DFT results

| crystal | symmetry | case | theory | result |
|---|---|---|---|---|
| Zr8Al | I4/mmm | - | r2SCAN meta-GGA | number of electrons in occupied 4d states per Zr atom 3.1; normalized first moment of the occupied Zr 4d projected density of states about EF -1.36 eV; number of electrons in occupied 3p states per Al atom 2.5; normalized first moment of the occupied Al 3p projected density of states about EF -2.05 eV |
| HoZn3 | #62 | - | r2SCAN meta-GGA | lightness in the CIE L*a*b* color space 79; redness (a*) 1; CIELAB b* 0.00; C*ab 1 |
| In2HfF11 | #72 | - | r2SCAN meta-GGA | number of electrons in occupied 5s states per In atom 0.4; normalized first moment of the occupied In 5s projected density of states about the VBM -4.86 eV; number of electrons in occupied 5p states per In atom 0.5; normalized first moment of the occupied In 5p projected density of states about the VBM -3.04 eV; number of electrons in occupied 5d states per Hf atom 1.4; normalized first moment of the occupied Hf 5d projected density of states about the VBM -2.94 eV |
| Sr2VO4 | #14 | - | r2SCAN+U | conduction-band effective mass along b 7.9 m_e |
| Ti6VIr5 | #65 | iridium-193 Mössbauer spectra | r2SCAN meta-GGA | average isomer shift relative to Ir metal 1.47 mm/s |
| LiGaCl4 (lithium tetrachlorogallate) | #14 | - | r2SCAN meta-GGA | hydrostatic pressure coefficient of the energy gap -74.1 meV/GPa; theoretical band-gap deformation potential dE_g/d ln V 0.68 eV; theoretical V(∂Eg^dir/∂V) 0.68 eV; hydrostatic bulk modulus 9.1 GPa |
| Na2Au | #140 | - | r2SCAN meta-GGA | bulk modulus B0 27 GPa |
| Tl3TeF | #221 | - | r2SCAN+rVV10 | average electron effective mass 0.13 m_e |
| Cs3RbAg2As2 | Pm | - | r2SCAN+rVV10 | V/N 35 Å3/atom |
| Mg2FePd9 | #123 | - | r2SCAN meta-GGA | E_form -0.4 eV/atom |
| Ca2PdF6 | #136 | - | r2SCAN meta-GGA | E_form -3.2 eV/atom |
| CaIn7 | #225 | - | r2SCAN meta-GGA | average Bader volume per Ca atom 14.7 Å3; average Bader volume per In atom 27.8 Å3 |
| Cs2CdCrCl6 | I4/mmm | - | r2SCAN+U+rVV10 | first-neighbor distance r(Cr–Cl) 2.41 angstrom; first-neighbor distance r(Cd–Cl) 2.51 angstrom; first-neighbor distance r(Cs–Cl) 3.61 angstrom |
| LiFeMo2O8 | #2 | - | r2SCAN+U | average Bader volume per Li atom 3.4 Å3; average Bader volume per Fe atom 7.5 Å3; average Bader volume per Mo atom 10.4 Å3; average Bader volume per O atom 16.0 Å3 |
| C17H21NO | P-1 | - | HSE06 hybrid DFT | theoretical energy gap 4.2 eV |
| C5H10ClN3 | P21/c | - | r2SCAN+rVV10 | modulus of rigidity (G) 6.0 GPa; modulus of elasticity 16.0 GPa; Poisson's ratio 0.33; crystallographic density Dx 1.40 g/cm^3; hydrostatic bulk modulus 14.3 GPa; universal anisotropic index 1.5 |